Calculated properties

α-cristobalite SiO2(101) with 4.9 F per nm², ligand transfer F* + SiCl2(CH3)2 → Cl* + SiFCl(CH3)2, which hands Cl to a top Si atom (originally bonded to 3 O and 1 F), 1.63 nm² cell by ωB97M-V//r²SCAN+rVV10 with a CCSD(T) cluster correction (remark: r2SCAN+rVV10 missed its lab check on barriers) -> activation barrier relative to the adsorbed state 2.10 eV, energy of the transition state relative to the isolated reactants 1.68 eV, reverse activation barrier relative to the adsorbed products 1.92 eV, overall barrier including desorption (largest rise from any state to a later one) 2.10 eV
Si(111) terminated with one H per outermost Si atom, etch step (*Si)GeH2Cl → *SiCl + GeH2(g) (GeH2 leaving), cell area 1.15 nm² by rev-vdW-DF2//r²SCAN+rVV10 (remark: r2SCAN+rVV10 missed its lab check on barriers; the products lie above the transition state; the saddle covers only part of the step) -> activation energy 1.52 eV, overall barrier including desorption (largest rise from any state to a later one) 1.73 eV